First-principles data

Q: What does DFT-r2SCAN give for O$_{4}$TeZn in Pnc2, no. 30?
A: The mean LO phonon frequency ω$_{LO}$ is 66 meV.